DFT results

| compound | case | functional | remark | result |
|---|---|---|---|---|
| C11b WSi₂(110)/TiN(111)/C11b WSi₂(110) junction with 7 atomic layers of N-terminated rock-salt TiN | bottom-up layer order, 3:7:3 surface meshes in the common cell, largest strain 1%, in-plane misorientation of close-packed rows 19° between layers 1 and 2 and 19° between layers 2 and 3 | RPBE | the same calculation in r2SCAN missed its lab check; an idealized interface | work of adhesion (between the TiN and the upper WSi2) 1.91 J/m² |
| the hcp Ti(0001) / fcc Cu(111) junction | listed from the bottom up, matched at 3:4 surface cells, strained by up to 0.3%, each crystal's close-packed rows turned from the last one's by 30° | DFT (PBEsol) | the same calculation in r2SCAN missed its lab check; an idealized interface | work of adhesion (between the lower Ti and the upper Cu) 3.66 J/m² |
| the fcc Ir(111) / 4 atomic planes of hcp Re(0001) / fcc Ir(111) junction | listed from the bottom up, strained by up to 1%, close-packed rows parallel, the two leads aligned | DFT (PBEsol) | the same calculation in r2SCAN missed its lab check; an idealized interface | work of adhesion (between the Re and the upper Ir) 6.46 J/m² |
| the bcc Mo(110) / bcc W(110) junction | listed from the bottom up, strained by up to 0.3%, each crystal's close-packed rows turned from the last one's by 32° | r2SCAN meta-GGA | this method missed its lab check; an idealized interface | work of adhesion (between the lower Mo and the upper W) 5.32 J/m² |
| the fcc Cu(111) / Al3-terminated C15 Al2Ca(111) junction | listed from the bottom up, matched at 19:4 surface cells, strained by up to 1.2%, each crystal's close-packed rows turned from the last one's by 23° | DFT (PBEsol) | the same calculation in r2SCAN missed its lab check; an idealized interface; a layer is distorted or partly rebuilt | work of adhesion (between the lower Cu and the upper Al2Ca) 2.66 J/m² |
| the hcp Ru(0001) / bcc Mo(001) junction | listed from the bottom up, matched at 5:3 surface cells, strained by up to 2.6%, each crystal's close-packed rows turned from the last one's by 14° | RPBE | the same calculation in r2SCAN missed its lab check; an idealized interface; a lower structure may exist | work of adhesion (between the lower Ru and the upper Mo) 4.03 J/m² |
| fcc Rh(111)/rocksalt HfN(001)/fcc Rh(111) heterostructure with a HfN thickness of 4 atomic planes | bottom layer first, near-coincidence cell with 5, 3 and 5 surface unit cells, strain no more than 1.9%, twist angles between neighbouring crystals' close-packed directions θ1 = 14°, θ2 = 14°, leads mutually twinned | r2SCAN meta-GGA | this method missed its lab check; an idealized interface; it has moments that may be an artifact | work of adhesion (between the HfN and the upper Rh) 3.27 J/m² |
| fcc Cu(111)/TaN(111)/fcc Cu(111) junction with 11 atomic layers of Ta-terminated rock-salt TaN | stacking sequence from the bottom, 13:9:13 surface-cell match, coherency strain at most 1.5%, relative azimuthal rotation of close-packed rows between neighbours 14° then 14°, untwinned leads of identical orientation | DFT (PBEsol) | the same calculation in r2SCAN missed its lab check; an idealized interface; a lower structure may exist | work of adhesion (between the TaN and the upper Cu) 4.28 J/m² |
| fcc Cu(111) / Sc-terminated CrB-type ScSi(010) junction | stacking from bottom to top, 16:6 coincidence cell, strain ≤ 0.9%, close-packed rows rotated by 5° from one crystal to the next | DFT (PBEsol) | the same calculation in r2SCAN missed its lab check; an idealized interface | work of adhesion (between the lower Cu and the upper ScSi) 2.17 J/m² |
| coincidence interface of Ir(111) with N-terminated wurtzite AlN(000-1) | lattices matched 4:3 by surface cells, in-plane rotation 30°, AlN lattice strained to fit by 1% and 1% | r2SCAN+rVV10 | the same calculation in r2SCAN missed its lab check; an idealized interface | work of adhesion 3.57 J/m²; work of separation (each face keeping its interfacial atoms) 4.76 J/m² |
| hcp Ru(0001) / B20 CoSi(001) junction | stacking from bottom to top, 15:5 coincidence cell, strain ≤ 1.2%, close-packed rows rotated by 3° from one crystal to the next | RPBE | the same calculation in r2SCAN missed its lab check; an idealized interface | work of adhesion (between the lower Ru and the upper CoSi) 3.06 J/m² |
| CsCl-type RhAl(110) / CsCl-type IrAl(110) junction | stacking listed from the bottom, up to 0.3% strain, close-packed rows aligned | r2SCAN meta-GGA | this method missed its lab check; an idealized interface | work of adhesion (between the lower RhAl and the upper IrAl) 4.12 J/m² |
| MnP-type NiSi(010) / 4 atomic planes of bcc Ta(110) / MnP-type NiSi(010) junction | bottom-up layer order, 3:11:3 surface meshes in the common cell, largest strain 1.1%, in-plane misorientation of close-packed rows 7° between layers 1 and 2 and 7° between layers 2 and 3 | DFT (PBEsol) | the same calculation in r2SCAN missed its lab check; an idealized interface; a lower structure may exist | work of adhesion (between the Ta and the upper NiSi) 4.36 J/m² |
| hcp Ru(0001) / Mo-terminated W5Si3-type Mo5Si3(110) junction | stacking from bottom to top, 16:3 coincidence cell, strain ≤ 1.3%, close-packed rows rotated by 9° from one crystal to the next | r2SCAN meta-GGA | this method missed its lab check; an idealized interface; a lower structure may exist | work of adhesion (between the lower Ru and the upper Mo5Si3) 4.82 J/m² |
| Ru(0001)/RuSi(110) contact with hcp Ru below and CsCl-type RuSi above | bottom-to-top order, commensurate at 15:8 surface unit cells, ≤0.8% strain, close-packed directions aligned | r2SCAN meta-GGA | this method missed its lab check; an idealized interface | work of adhesion (between the lower Ru and the upper RuSi) 4.06 J/m² |
| CsCl-type NiAl(110) / 4 atomic planes of hcp Ru(0001) / CsCl-type NiAl(110) junction | from bottom to top, 7:13:7 cell coincidence, strain no more than 1.4%, close-packed rows aligned | r2SCAN meta-GGA | this method missed its lab check; an idealized interface | work of adhesion (between the Ru and the upper NiAl) 4.08 J/m² |
| the Ti-terminated rock-salt TiN(111) / fcc Ir(111) junction | listed from the bottom up, matched at 13:16 surface cells, strained by up to 0.4%, each crystal's close-packed rows turned from the last one's by 14° | r2SCAN meta-GGA | this method missed its lab check; an idealized interface | work of adhesion (between the lower TiN and the upper Ir) 5.87 J/m² |
| HCP Ru (0001)/rock-salt ZrN (001) (4 atomic planes)/HCP Ru (0001) stack | bottom-up layer order, 5:3:5 surface meshes in the common cell, largest strain 1.4%, in-plane misorientation of close-packed rows 14° between layers 1 and 2 and 14° between layers 2 and 3 | RPBE | the same calculation in r2SCAN missed its lab check; an idealized interface | work of adhesion (between the ZrN and the upper Ru) 1.70 J/m² |
| bcc W(110)/TaN(111)/bcc W(110) junction with 11 atomic layers of Ta-terminated rock-salt TaN | bottom-up layer order, 6:5:6 surface meshes in the common cell, largest strain 1.3%, in-plane misorientation of close-packed rows 19° between layers 1 and 2 and 19° between layers 2 and 3 | r2SCAN meta-GGA | this method missed its lab check; an idealized interface | work of adhesion (between the TaN and the upper W) 5.55 J/m² |
| the bcc W(110) / Ti-terminated C49 TiSi2(010) junction | listed from the bottom up, matched at 9:5 surface cells, strained by up to 1.8%, close-packed rows parallel | r2SCAN meta-GGA | this method missed its lab check; an idealized interface; a lower structure may exist | work of adhesion (between the lower W and the upper TiSi2) 4.23 J/m² |
| fcc Cu(111) / Rh2Si-terminated MnP-type RhSi(101) junction | stacking from bottom to top, 20:4 coincidence cell, strain ≤ 1.8%, close-packed rows rotated by 10° from one crystal to the next | RPBE | the same calculation in r2SCAN missed its lab check; an idealized interface | work of adhesion (between the lower Cu and the upper RhSi) 1.96 J/m² |
| Ta-terminated rock-salt TaN(111) / C11b MoSi2(110) junction | stacking from bottom to top, 7:3 coincidence cell, strain ≤ 2.6%, close-packed rows rotated by 19° from one crystal to the next | DFT (PBEsol) | the same calculation in r2SCAN missed its lab check; an idealized interface | work of adhesion (between the lower TaN and the upper MoSi2) 4.98 J/m² |
| C54 TiSi2(001) / CsCl-type RhAl(110) junction | lowermost crystal listed first, lattice-matched at 5:8 surface cells with up to 1% strain, close-packed rows rotated in plane by 23° from the preceding crystal's, axes a, b, c in order of increasing length | RPBE | the same calculation in r2SCAN missed its lab check; an idealized interface | work of adhesion (between the lower TiSi2 and the upper RhAl) 2.27 J/m² |
| the C54 TiSi2(001) / Si-terminated fluorite NiSi2(111) junction | listed from the bottom up, matched at 7:12 surface cells, strained by up to 2.5%, each crystal's close-packed rows turned from the last one's by 18°, with a the shortest axis and c the longest | r2SCAN meta-GGA | this method missed its lab check; an idealized interface | work of adhesion (between the lower TiSi2 and the upper NiSi2) 1.93 J/m² |
| fcc-Ir(111)/bcc-Mo(110) (2 ML)/fcc-Ir(111) junction | stacking sequence from the bottom, 15:14:15 surface-cell match, coherency strain at most 1.4%, relative azimuthal rotation of close-packed rows between neighbours 11° then 11°, untwinned leads of identical orientation | RPBE | the same calculation in r2SCAN missed its lab check; an idealized interface; a layer is distorted or partly rebuilt; a lower structure may exist | work of adhesion (between the Mo and the upper Ir) 5.04 J/m² |
| C54 TiSi2(001) / 7 atomic planes of N-terminated rock-salt TiN(111) / C54 TiSi2(001) junction | layer sequence from the bottom, lattice-matched with 3:7:3 surface cells, maximum strain of 3%, close-packed rows rotated 18° and 18°, each relative to the crystal below, lattice parameters a < b < c | DFT (PBEsol) | the same calculation in r2SCAN missed its lab check; an idealized interface | work of adhesion (between the TiN and the upper TiSi2) 3.31 J/m² |
| the fcc Cu(111) / MnP-type PtSi(010) junction | listed from the bottom up, matched at 24:4 surface cells, strained by up to 1.2%, each crystal's close-packed rows turned from the last one's by 8° | r2SCAN meta-GGA | this method missed its lab check; an idealized interface | work of adhesion (between the lower Cu and the upper PtSi) 2.51 J/m² |
| coincidence interface of Pnma NiSi(010) with Ta-terminated WC-type TaN(0001) | lattices matched 5:19 by surface cells, in-plane rotation 7.4°, TaN lattice strained to fit by 3.5% and -3% | DFT (PBEsol) | the same calculation in r2SCAN missed its lab check; an idealized interface; the partner is strained, as a thick film wouldn't be; a lower structure may exist | work of adhesion 4.72 J/m²; work of separation (each face keeping its interfacial atoms) 4.75 J/m² |
| Al-terminated θ-CuAl2(110) / 7 atomic planes of Ti-terminated rock-salt TiN(111) / Al-terminated θ-CuAl2(110) junction | bottom-up layer order, 7:19:7 surface meshes in the common cell, largest strain 1.8%, in-plane misorientation of close-packed rows 10° between layers 1 and 2 and 10° between layers 2 and 3 | DFT (PBEsol) | the same calculation in r2SCAN missed its lab check; an idealized interface | work of adhesion (between the TiN and the upper CuAl2) 3.26 J/m² |
| bcc Mo(110) / 4 atomic planes of hcp Ti(0001) / fcc Cu(111) junction | bottom-up layer order, 10:9:12 surface meshes in the common cell, largest strain 1.9%, in-plane misorientation of close-packed rows 0° between layers 1 and 2 and 29° between layers 2 and 3 | RPBE | the same calculation in r2SCAN missed its lab check; an idealized interface | work of adhesion (between the lower Mo and the Ti) 4.20 J/m²; work of adhesion (between the Ti and the upper Cu) 2.72 J/m² |
| coincidence interface of tetragonal MoSi2(110) with N-terminated TiN(111) | lattices matched 4:9 by surface cells, in-plane rotation 0.1°, TiN lattice strained to fit by 0.9% and 0.6% | r2SCAN meta-GGA | this method missed its lab check; an idealized interface; a lower structure may exist | work of adhesion 2.27 J/m²; work of separation (each face keeping its interfacial atoms) 3.15 J/m² |
| coincidence interface of Ru(0001) with Ti-terminated TiN(111) | lattices matched 16:13 by surface cells, in-plane rotation 13.9°, TiN lattice strained to fit by 0.3% and 0.3% | DFT (PBEsol) | the same calculation in r2SCAN missed its lab check; an idealized interface | work of adhesion 5.34 J/m² |